With transition-state theory on r2SCAN+rVV10 (no better than guessing on published processes), we obtain for the initial uptake of HfCl4 after the inhibitor trimethoxy(propyl)silane (100 Pa; a layer with a one-molecule gap in each cell wherever it stays) on clean W(110) vs. amorphous SiO2 with 4.1 OH/nm² (under 10 Pa of precursor) (remark: this method missed its lab check on sticking probabilities; first steps on ideal surfaces, not a film's selectivity; one patch of a glass that a learned potential made; the slab has a lower form; this approach missed its lab check on selectivity) a log10 of the uptake rate on W(110) over that on SiO2 (150 °C) of 0.0.